Calculated properties

| formula | case | functional | remark | initial-state ΔBE(Ga 1s) vs. the Ga mean in the defect-free film [eV] | initial-state Ga 1s core-level binding energy shift relative to the same atom in the defect-free structure [eV] |
|---|---|---|---|---|---|
| a-InGaZnO4 at a low density of 5.24 g/cm³ | Ga atom (neighbours O at 1.84, 1.85, 1.90 and 1.91 Å; nearest metal Zn at 3.07 Å; 2.88 Å from the defect) at interstitial H (charge +1; as a hydroxyl; nearest metals In at 2.4 Å, In at 2.6 Å, Ga at 2.9 Å, Ga at 3.0 Å and Zn at 3.2 Å) | r²SCAN | not checked against measurements; a learned potential made the glass; without the cell's charged background, about 0.2 eV higher per unit of positive charge; with the core hole its sign may differ | 0.07 | 0.44 |